Computed values

Formula & Case & Theory & Remark & Smallest-magnitude principal value of the ³¹P hyperfine tensor [MHz] & ³¹P A-tensor principal component of second-largest magnitude [MHz] & ³¹P A-tensor principal component of greatest magnitude [MHz] \\
\hline
3C-GaP & Si on the P site, charge 0, spin 1/2, about Cs symmetry, nucleus: P with 4 Ga at 2.35 to 2.38 Å, 3.84 Å from the atom with the most spin & DFT-HSE06 & probably depends on the cell's size; sensitive to the k-mesh; the isotropic part lacks core polarization & 0.51 & 0.61 & 36.1 \\